Compound; Symmetry; Method; Formation energy [eV atom⁻¹]
TiTaAl2; Amm2, #38; PET-MAD-S 1.6 (machine-learned potential); -0.37